Simulation summary

We ran r²SCAN on Ta3GaSi (tantalum gallium silicide) (Cmmm, #65) and found that its volume per atom is 16 A^3/atom.
When the Rh-Ga-Al compound Rh2GaAl (Fm-3m, #225) is calculated with r²SCAN, the volume per atom is 13 A^3/atom.
We ran r2SCAN+rVV10 on Cs2Zn3SnP4 (Ibam) and found that its volume per atom is 25 A^3/atom.
We ran r²SCAN on DyCu3S3 (dysprosium copper sulfide) (R-3, #148) and found that its volume per atom is 17 A^3/atom.